Simulation summary

Calculations on gaseous GaH3(PH3) (name: trihydrido(phosphine)gallium) with binary-encounter-Bethe (BEB) theory on G0W0 levels//ωB97X-D3(BJ) (remark: this method missed its lab check) yield a maximum total ionisation cross section by electron impact of 9.51 Å².
With RPBE on r2SCAN geometries, we obtain for Ta diffusion via vacancies in OsAl (space group Pm-3m) (from substitutional Ta on the Os sublattice plus an Os vacancy, the most stable pair having Ta on an Al site) (remark: the same calculation in r2SCAN missed its lab check; an upper bound) an activation energy of diffusion at a fixed vacancy concentration of 2.46 eV.
Calculations on a Ga atom (bonded to 4 N at 1.93 to 1.96 Å; 2.4 Å from the defect's centre; 3.5 Å into the GaN from the interface at the Ga face (0001) of GaN) at interstitial H (charge +1; 5.0 Å into the GaN from the interface at the Ga face (0001) of GaN) in a stack of pseudomorphic Al0.25Ga0.75N on GaN(0001) with HSE06 (remark: one small model of the interface; the alloy is an ordered stand-in) yield a ground-state IAO charge of Ga of 0.87 e.
Calculations on the cleavage of the Zr–O bond by aqueous HF2⁻ in the Zr(OH)3-OZr(OH)3 cluster model of ZrO2 (3 additional explicit H₂O, etchant at 1 mol L⁻¹, path starting with binding of the new group at the metal center) with ωB97M-V/SMD//B3LYP-D4 (remark: this method missed its lab check; the metal has fewer neighbors than in many solids, so may react far more easily than its film; the metal may hold too few waters; ωB97M-V's barriers on metals are below measured ones; forms with a further bridge, which can be much lower, were left out) yield a per-bond log10 TST rate (rate in s⁻¹) for 1 M etchant at T = 25 °C of 4.2.
Calculations on Ni (space group Fm-3m) (tensile axis ∥ [100], all other σij = 0) with PBEsol (remark: not checked against measurements; in PBEsol an instability sets in before the peak) yield an engineering strain corresponding to the ideal tensile strength of 37.5 %.
With r2SCAN, we obtain for a Zn atom (with a share of the trapped electrons; neighbours O at 2.00, 2.09 and 2.17 Å; nearest metal Ga at 2.44 Å; 5.45 Å from the defect) at an O vacancy holding one H (charge -1; as H on metal; the missing O was bonded to 2 Ga and 1 Zn; nearest metals Zn at 1.7 Å, Ga at 1.9 Å, Zn at 2.5 Å, Zn at 3.0 Å and Ga at 3.1 Å) in amorphous Ga-Zn oxide (Ga:Zn = 1:1) (remark: a learned potential made the glass; metals trap two of the electrons; includes a lasting rearrangement of the glass) an excess s-electron population in the atomic sphere over that of the same atom in the absence of the defect of 0.08.
With rev-vdW-DF2, we obtain for the band of the symmetric Rh-N stretch of NH bonded to N and two Rh (mixed with the skeletal bend at NH bonded to N and two Rh; skeletal bend at Rh bonded to N and 9 Rh; one mode per cell) at the reacting site after the step N2H4 → NHNH2* + H* (N2H4 dissociates at a bond to H) on bare Rh(111) (1.0 nm² cell) (remark: not checked against measurements; the product may have lower forms) an out-of-plane IR intensity per cell of 0.3 km/mol.
Calculations on the reaction Al(N(CH3)2)2(iPr-amd)* → Al(N(CH3)2)(iPr-amd)* + N(CH3)2* on Al-terminated Ni2Al3(10-11) (iPr-amd: N,N'-diisopropylacetamidinate) with rev-vdW-DF2 (remark: this method missed its lab check) yield a barrier height from the adsorbed reactant to the transition state of 0.42 eV and a saddle-point energy with respect to the gaseous reactant of -2.10 eV.
Calculations on Pca2₁ HfO2 with 6.25% Y on cation sites, compensated by vacancies on 1.56% of O sites (polar-phase (001) in-plane lattice, ε∥ = +2%, this phase in its lowest-energy epitaxial orientation, single quasirandom Hf30Y2O63 supercell) with r2SCAN (remark: not checked against measurements) yield an energy difference from the polar Pca2_1 film, E − E_film(Pca2_1) of -15.6 meV per formula unit.
With G0W0@ωB97X-D3(BJ)//ωB97X-D3(BJ), we obtain for gaseous GeMe2I2 (name: diiododimethylgermane) a binding energy of occupied level 7, counted from the highest, with levels of like energy grouped of 14.7 eV, a binding energy of occupied level 8, counted from the highest, with levels of like energy grouped of 15.1 eV and a binding energy of occupied level 9, counted from the highest, with levels of like energy grouped of 16.5 eV.
Calculations on an O atom (neighbours Ga at 1.84 Å (which has 4 O), Ga at 1.88 Å (5 O), Ga at 2.07 Å (5 O)) in a-InGaO (In:Ga = 1:5) (quenched sample no. 1, free of defects, convolved with a 1 eV broadening function, energies calibrated on the observed peak of ZnO) with LAK with a full core hole on r2SCAN geometries (remark: not checked against measurements; a learned potential made the glass) yield a maximum cross-section σ_max of the 1st of 5 O K-edge absorption peaks of 1.14 Mb, an O K-edge XANES peak height (absolute cross section, 2nd of 5 peaks) of 1.01 Mb, a peak absorption cross section σ_peak at the oxygen K edge (3rd peak out of 5) of 0.73 Mb, an O K-edge absorption cross section at the 4th of 5 peaks of 0.46 Mb and an O K-edge absorption cross section at the 5th of 5 peaks of 0.45 Mb.
With r2SCAN+rVV10, we obtain for the band of the wag of BH2 bonded to B (mixed with the wag of H bonded to two B; torsion of BH2 bonded to B; one mode per cell) at the reacting site after the step Si-H* + B2H6 → Si-B2H5* + H2 on H-passivated Si(100)-2×1 surface made up of H–Si–Si–H dimers (supercell cross-section 1.2 nm²) (remark: the product may have lower forms) a harmonic frequency ω of 918 1/cm.
With DD-r2SCAN, we obtain for a Tc dopant on a Si site (Tc_Si) in zinc-blende SiGe (space group F-43m) (ordered alloy, ground-state structure in each charge state) (remark: not checked against measurements) a (0/-) charge transition level above the VBM of 0.40 eV, a pressure coefficient of ε(0/-1) − EV of -5 meV/GPa and a rate of change with pressure of EC − ET for the (0/-1) level of -11 meV/GPa.
With r2SCAN with half a core hole, we obtain for an O atom (neighbours Zn at 1.87 Å (which has 4 O), Zn at 1.95 Å (4 O), In at 2.03 Å (5 O)) in a-InZnO (In:Zn = 1:1) (quenched sample no. 5, free of defects, convolved with a 1 eV broadening function, energies calibrated on the observed peak of ZnO) (remark: not checked against measurements; a learned potential made the glass) a maximum cross-section σ_max of the 1st of 5 O K-edge absorption peaks of 0.89 Mb, an O K-edge XANES peak height (absolute cross section, 2nd of 5 peaks) of 0.88 Mb, a peak absorption cross section σ_peak at the oxygen K edge (3rd peak out of 5) of 0.83 Mb, an O K-edge absorption cross section at the 4th of 5 peaks of 0.69 Mb and an O K-edge absorption cross section at the 5th of 5 peaks of 0.50 Mb.
Calculations on a Ga atom (bonded to 4 O; 2.81 Å from the defect) at an O vacancy (charge +2; the missing O was bonded to 2 Ga and 1 Zn; nearest metals Zn at 2.4 Å, Ga at 2.5 Å, Ga at 2.8 Å, Ga at 2.9 Å and Zn at 3.3 Å) in a-GaZnO (Ga:Zn = 2:1) with r2SCAN (remark: not checked against measurements; a learned potential made the glass; without the cell's charged background, about 0.2 eV higher per unit of positive charge; with the core hole its sign may differ) yield an initial-state Ga 1s core-level binding energy shift relative to the Ga average in the defect-free film of 0.07 eV and an initial-state Ga 1s core-level binding energy shift relative to the same atom in the defect-free structure of 0.03 eV.
With r2SCAN+rVV10 on r2SCAN geometries, we obtain for (111) cleavage of PbSe (space group Fm-3m) (split across an interplanar gap of 1.78 Å, exposing selenium on one face and lead on the opposite face) (remark: not checked against measurements) a rigid-block cohesive strength estimated at the separation of maximum traction in r2SCAN of 14.1 GPa.
Calculations on Ru on B's site in TaB2 (space group P6/mmm) with optB86b-vdW on r2SCAN geometries (remark: not checked against measurements) yield a heat of solution of ruthenium (references: bulk Ru and bulk B) of 2.26 eV.
With r2SCAN, we obtain for a native P interstitial (P_i) in InP (N↑ − N↓ equivalent to 1 μB at q = 0 and 0 μB at q = -1) (remark: one charge would lose its carrier to a band; such barriers missed their lab check, and real ones can be far lower) a classical barrier to electron trapping by the defect in charge state 0, from configuration-coordinate curves of 0.11 eV, a non-radiative electron-capture barrier by Marcus theory, starting from charge state 0 of 0.09 eV and a Marcus barrier for valence-band hole capture by the -1 charge state of 0.50 eV.
With DD-RSH-CAM, we obtain for interstitial Mg (Mg_i) in rhombohedral MoS2 (remark: a lower state may be missing; a less sure level; may be too deep; a charge may not be stable; this method missed its lab check) a (2+/+) charge transition level below the CBM of 0.36 eV and a (+/0) charge transition level below the CBM of 0.17 eV.
Calculations on the elementary step CH2C(CH)NCCHN* → CH2C(C)NCCHN* + H* at the Co/Si-terminated (110) surface of CoSi2 with RPBE//rev-vdW-DF2 (remark: not checked against measurements) yield a ΔEr (each adsorbed species calculated separately) of 1.13 eV.
With rev-vdW-DF2, we obtain for the band of the W-O stretch of O bonded to Ga and W (mixed with the Ga-O stretch of O bonded to Ga and W; one mode per cell) at the reacting site before the step O-WF5* + H2O → O-WF4(OH)* + HF (earlier: WF6 binds at O-H and loses F as HF) on InGaZnO4 (amorphous, surface OH: 6.9 nm⁻²) (supercell cross-section 1.2 nm²) (remark: such values missed their lab check in r2SCAN+rVV10; one small patch, and a learned potential made the glass) a harmonic frequency ω of 839 1/cm.
Calculations on Si–H bond scission by NH2O⁻(aq) in the SiGe model cluster SiH(GeH3)2–H (3 added explicit waters, c(etchant) = 1 mol/L, along the associative path) with ωB97M-V/SMD//B3LYP-D4 (remark: this method missed its lab check) yield a complexation free energy at 25 °C (reactant complex minus separated reactants) of 25.5 kJ/mol, a Gibbs free energy of the intermediate (adduct) relative to the separated reactants at 25 °C of 0.9 kJ/mol, a Gibbs energy ΔG of the second TS (silicon–hydrogen bond cleavage and 2 hydrogen transfers) relative to the separate reactants at 25 °C of 75.0 kJ/mol and a Gibbs energy ΔG of the post-reactive complex relative to the reactants at infinite separation (25 °C) of -55.4 kJ/mol.
Calculations on a substitutional Li atom (Li_C) in C (space group Fd-3m) (N↑ − N↓ equivalent to 2 μB at q = +1 and 3 μB at q = 0) with DD-r2SCAN (remark: the spin is unsure; such values missed their lab check) yield a photoluminescence linewidth at 0 K for recombination of a conduction-band electron with the defect in charge state +1 of 0.20 eV and a PL band width W(0 K) for hole capture by the 0 state of 0.16 eV.
With r2SCAN+rVV10, we obtain for Cl on S's site in Ge4SeS3 (space group P-1) (an ordered alloy, on the 2i site with 3 Ge neighbours at a mean 2.44 Å) a shortest Cl–Ge bond length, q = +1 of 2.54 Å, an off-centre displacement of the Cl atom at charge +1 of 0.09 Å, a shortest Cl–Ge bond length, q = -1 of 2.44 Å and an off-centre displacement of the Cl atom at charge -1 of 0.44 Å.